Calculated properties

According to r2SCAN, Ba4InO (I4_1/a, tetragonal) has a nearest-neighbour bond length d(Ba–O) of 2.54 Å and a nearest-neighbour bond length d(Ba–In) of 3.62 Å.
According to r2SCAN+rVV10, GaIrSe3 (P2_1/m, monoclinic) has an average volume of gallium atoms by Bader partitioning of 15.8 Å^3, an average volume of iridium atoms by Bader partitioning of 17.6 Å^3 and an average volume of selenium atoms by Bader partitioning of 27.2 Å^3.
At the r2SCAN+U level, Cs2U3(HPO3)4(PO4)2 (C2/m) shows a nearest-neighbour bond length d(H–P) of 1.40 Å, a nearest-neighbour bond length d(P–O) of 1.51 Å, a nearest-neighbour bond length d(U–O) of 2.24 Å and a nearest-neighbour bond length d(Cs–O) of 3.19 Å.
At the r2SCAN level, HoPtIn (P-62m) shows a bulk modulus B0 of 113 GPa.